DFT results

We ran scalar-relativistic r2SCAN on a pair of neutral Ne and Mg atoms in vacuum (lowest electronic state found, relative to the separate atoms) (remark: not checked against measurements) and found that its interatomic potential at 1.4 Å is 4.919 eV, its interatomic potential at 1.5 Å is 3.272 eV, its interatomic potential at 1.6 Å is 2.261 eV, its interatomic potential at 1.8 Å is 1.216 eV, its interatomic potential at 2 Å is 0.742 eV and its interatomic potential at 2.2 Å is 0.483 eV. We ran HSE06 on r2SCAN geometries on an O atom (bonded to 2 In, 1 Ga and 1 Zn at 1.85 to 2.19 Å) in amorphous InGaZnO4 (cooled at 3 K/ps) (defect-free, quenched sample 8) (remark: such values missed their lab check; a learned potential made the glass) and found that its ¹⁷O quadrupolar coupling constant C_Q is 2.34 MHz. When a silver interstitial in monoclinic hafnium(IV) oxide [P2$_{1}$/c] (net spin 1 μB at charge 0 and 0 μB at charge -1) is calculated with HISS (remark: one charge is never the lowest (negative U); the host also self-traps holes; such values missed their lab check), the E$_{em}$ for hole capture at q = -1 (vertical, if radiative) is 3.80 eV and the optical ionization energy (vertical) for hole detrapping from charge 0 is 6.50 eV. We ran r2SCAN+rVV10//rev-vdW-DF2 on a NO adlayer on the Si-terminated PtSi(011) surface (axes b < a < c) (1.58 nm² cell) (remark: not checked against measurements) and found that its mean adsorption energy per adsorbate at 0.6 per nm² (negative values mean binding) is -1.50 eV, its mean adsorption energy per adsorbate at 2.5 per nm² (negative values mean binding) is -1.49 eV, its mean adsorption energy per adsorbate at 3.8 per nm² (negative values mean binding) is -1.49 eV and its mean adsorption energy per adsorbate at 5.1 per nm² (negative values mean binding) is -1.48 eV. When a chlorine-on-osmium substitution in OsAl [Pm$\bar{3}$m] is calculated with DFT (PBEsol) (remark: not checked against measurements), the E$_{f}$ − E$_{f}$,min for Cl sites, Os-rich limit bounded by zero native defect formation energy is 0.33 eV, the E$_{f}$ − E$_{f}$,min for Cl sites, Al-rich limit bounded by zero native defect formation energy is 0.00 eV and the E$_{f}$ − E$_{f}$,min for Cl sites at mid-range chemical potentials is 0.00 eV. When the reaction Mo((CH3)3CN)(N(CH3)2)2* → Mo((CH3)3CN)(N(CH3)2)* + N(CH3)2* on Si-terminated tetragonal MoSi2(112) is calculated with rev-vdW-DF2 (remark: this method puts whole depositions too far uphill), the reaction energy relative to isolated adsorbed species, without coadsorbate interactions is -0.64 eV. When the aqueous cleavage of the In-N bond of In(OH)2(H2O)-NHIn(OH)2(H2O) (a cluster model of InN) by HF2⁻ (3 further explicit waters, etchant at 1 mol/L, a path on which the metal first binds the new group) is calculated with ωB97M-V/C-PCM//B3LYP-D4 (remark: this method missed its lab check; includes the metal's uptake of water; the metal may hold too few waters; forms with a further bridge, which can be much lower, were left out), the Gibbs free energy of the product complex relative to the separated reactants at 25 °C is -74.7 kJ mol⁻¹. We ran detailed balance with unit sticking on RPBE//rev-vdW-DF2 on AlH2(Me-amd) adsorbed on Al-terminated RuAl(100) (Me-amd: N,N'-dimethylacetamidinate) (remark: the same calculation in rev-vdW-DF2 missed its lab check on binding energies) and found that its log10(k$_{des}$/s⁻¹) at 200 °C is 6.8, its log10(k$_{des}$/s⁻¹) at 300 °C is 9.1 and its log10(k$_{des}$/s⁻¹) at 400 °C is 10.7. When the reactant complex of the gas-phase abstraction MoO2(acac)2 + H → MoO2(CH3C(O)CHC(CH2)O)(acac) + H2 (doublet; acac: acetylacetonate) is calculated with r2SCAN-D4//ωB97X-D3(BJ) (remark: not checked against measurements), the H − H(separated reactants) at 298 K is -2.9 kJ mol⁻¹. When the (0001) surface of elemental ruthenium [P6$_{3}$/mmc] is calculated with optB88-vdW//rev-vdW-DF2 (remark: not checked against measurements), the E$_{surf}$ is 2.81 J/m^2. When the reaction Hf(NMe2)4 → C8H23HfN4* + H* (by C-H scission; Hf(NMe2)4 = tetrakis(dimethylamido)hafnium) at a full inhibitor layer of acetic acid (bound by AcOH → C2H3O2* + H*; 3.2 per nm²), less one molecule per cell, on clean (001) surface of C54-TiSi$_{2}$ (1.57 nm² cell) is calculated with rev-vdW-DF2//r2SCAN+rVV10 (remark: not checked against measurements; the slab has a lower form), the energy of the transition state with respect to the separated reactants is -0.41 eV, the activation energy from the adsorbed state is 1.09 eV, the transition-state energy difference between the inhibited and uninhibited surfaces (inhibited − uninhibited, each at its best site) is 1.84 eV and the ΔE$_{r}$ for forming the adsorbed products from the non-interacting reactants is -0.55 eV. We ran r2SCAN+rVV10 on a MgO/BeO superlattice (rock salt, (110) orientation) (7 and 1 cation planes in turn, stress-free, space group Pm) (remark: not checked against measurements) and found that its fraction of O character at the top of the valence band is 0.98, its fractional contribution of oxygen to the conduction band edge is 0.51, its fractional contribution of magnesium to the conduction band edge is 0.40 and its fractional contribution of beryllium to the conduction band edge is 0.09. When the reaction W(Cp)* + O* → W(cyclo[CCHCHCHCH])* + OH* on W(110) is calculated with harmonic transition-state theory on optB88-vdW//rev-vdW-DF2 (remark: the same calculation in rev-vdW-DF2 missed its lab check on barriers), the 200 °C forward rate constant per site at unit coverages, log10(k/s⁻¹) is -2.4, the 300 °C forward rate constant per site at unit coverages, log10(k/s⁻¹) is 0.1, the 400 °C forward rate constant per site at unit coverages, log10(k/s⁻¹) is 1.9 and the log10 of the site-normalized backward rate constant in s⁻¹ at unit coverages, 300 °C is 9.6. When Ru2Si [Pnma] (r2SCAN structure, axes b < a < c) is calculated with LAK, the ρ₀λ product along a (constant mean free path approximation) is 16.4 ×10⁻¹⁶ Ω m², the resistivity–mean free path product for transport along b, constant-λ approximation is 8.98 ×10⁻¹⁶ Ω m², the c-axis ρ₀λ figure of merit in the constant-mean-free-path approximation is 14.4 ×10⁻¹⁶ Ω m² and the ρ×λ figure of merit (constant mean free path, from the isotropic average of the conductivity tensor) is 12.4 ×10⁻¹⁶ Ω m². When the reaction Si2H6(g) + H* → Si2H5* + H2(g) (exchange with a surface group; the molecule's Si atom gives one of its own H atoms to the leaving group, and takes the surface's) at a surface Ge atom on Ge(111):H (1.25 nm² cell) is calculated with r2SCAN+rVV10 (remark: not checked against measurements), the activation barrier relative to the adsorbed state is 2.13 eV, the E$_{TS}$ − E(separated reactants) is 1.93 eV, the reverse barrier from the adsorbed products is 2.39 eV and the max(E$_{j}$ − E$_{i}$) over all states i and later states j of the reaction path, including the desorbed state is 2.13 eV. When SiF$_{2}$I$_{2}$ surface species on a NiSi$_{2}$(111) slab with silicon termination is calculated with detailed balance with unit sticking on r2SCAN+rVV10//rev-vdW-DF2 (remark: the same calculation in rev-vdW-DF2 missed its lab check on binding energies), the log10(k$_{des}$/s⁻¹) at 200 °C is 12.3, the log10(k$_{des}$/s⁻¹) at 300 °C is 13.0 and the log10(k$_{des}$/s⁻¹) at 400 °C is 13.5.